Calculations on one NH3 molecule in As2Se3 in the amorphous state (at one cell's bottleneck, centred 2.09 Å from the nearest atom of the undisturbed glass, closest contact N to As 2.48 Å, at the transition state) with r2SCAN+rVV10 (remark: a learned potential made the glass; a lower path may be missing) yield a Bader charge of the molecule of 0.06 e, a longest bond length in the molecule of 1.021 Å, a largest displacement of an atom of the glass of 1.24 Å and a strain energy of the glass of 0.58 eV.

Calculations on one N2 molecule in HfAl2O5 in the amorphous state (at one cell's lowest site, centred 0.98 Å from the nearest atom of the undisturbed glass, closest contact N to Hf 2.36 Å, at rest) with r2SCAN+rVV10 (remark: a learned potential made the glass; bonds of the glass change; for the intact gas, which may also react with the glass) yield a Bader charge of the molecule of -0.10 e, a bond length in the molecule of 1.113 Å, a largest displacement of an atom of the glass of 2.83 Å, a strain energy of the glass of 0.70 eV and a strain energy that stays once the gas is removed of 0.43 eV.

With r2SCAN+rVV10, we obtain for one H2 molecule in amorphous MgAl2O4 (at one cell's lowest site, centred 2.65 Å from the nearest atom of the undisturbed glass, closest contact H to O 2.46 Å, at rest) (remark: a learned potential made the glass) a Bader charge of the molecule of -0.02 e, a bond length in the molecule of 0.748 Å, a largest displacement of an atom of the glass of 0.06 Å and a strain energy of the glass of 0.01 eV.

With r2SCAN+rVV10, we obtain for one H2O molecule in ZnSnO3 in the amorphous state (at one cell's lowest site, centred 1.18 Å from the nearest atom of the undisturbed glass, closest contact H to O 1.39 Å, at rest) (remark: a learned potential made the glass; bonds of the glass change; for the intact gas, which may also react with the glass; the energy may include a settling of the glass) a Bader charge of the molecule of 0.01 e, a longest bond length in the molecule of 1.055 Å, a largest displacement of an atom of the glass of 1.50 Å and a strain energy of the glass of 1.34 eV.